Ag2Cu in P3m1, Pt substituting for Ag (site 6 of 6), 1 in 24 by HSE06 => electronic density of states near the Fermi level (within about 0.4 eV) 0.226 states/eV per atom
NbTa₂Ti₃Ge₄ in Amm2, #38 by r2SCAN => electronic density of states near the Fermi level (within about 0.4 eV) 0.368 states/eV per atom, energy of mixing ΔE_mix (reference states: Ti₃Ta₃Ge₄ and Ti₃Nb₃Ge₄, both in space group Amm2) -8.093 meV/atom
tialite (TiAl₂O₅), Ni atom occupying an Al lattice site, 1 in 12 by PBEsol (remark: doubtful) => substitution energy E_sub 6.28 eV
CuTi2Bi3 in P-4m2, neutral Cu-on-Bi antisite (8-fold site), 24-atom cell by r2SCAN => mean outward displacement of first-shell atoms from the defect site -0.120 Å, maximum host-atom displacement Δr_max 0.242 Å
Al₂PtBa in R3m, #160, (11-20)-oriented surface, 6.5 Å film by r2SCAN => surface energy per unit area 0.89 J m⁻²
Cu₄Co₃Sc₂ in Fmmm, #69 by MACE-MPA-0 (machine-learned potential) => E_form -0.22 eV per atom
AuMgBa in P4/nmm, #129, (101)-oriented surface, 15.9 Å film by HSE06 (remark: doubtful: it includes the strain energy of another functional's geometry) => surface energy per unit area 0.60 J m⁻²
Rb₅ClI₄ in Immm, #71, (100)-oriented surface, 10.0 Å film by r2SCAN => surface energy per unit area 0.19 J m⁻²
Sn₄Ge₃Si₅ in Pm, #6, neutral Si self-interstitial, 24-atom cell by r2SCAN => maximum host-atom displacement Δr_max 1.337 Å
URh2Ge2 in P4/nmm, (100) surface, 6.2 Å film by PBEsol (remark: not the ground state) => nearest-neighbor distance averaged over all atoms 2.495 Å
Cu4Mg2SiGeSe4S4 in Amm2 by LDA => direction-averaged hole mass mh (harmonic mean) 0.395 m_e
Cu₂TiGe in P4/mmm, #123, Si atom occupying a Ge lattice site, 12.5% Si by r2SCAN => electronic density of states near the Fermi level (within about 0.4 eV) 0.543 states/eV per atom
VZr₂Se₆ in R-3, #148, nanosheet, 1 layer by r²SCAN+D3(BJ) => E_vac − EF 5.86 eV
Ga₆Zn₃Au₅Ag in P31m, #157, middle pair by GAM (remark: doubtful: it includes the strain energy of another functional's geometry) => pair binding energy (negative = bound) -0.030 eV
Al4PAsSb2 in P3m1 by HSE06 => calculated minimum direct band gap 0.998 eV
Ga₂CuZnEu in I2₁2₁2₁, #24 by PBEsol => E_form -0.41 eV per atom